Simulation summary

Within DFT-r2SCAN, LaLu3Ni4Sn2 (Amm2) is found to have a Lu–neighbour distance averaged over the 6 closest atoms of 2.818 Å.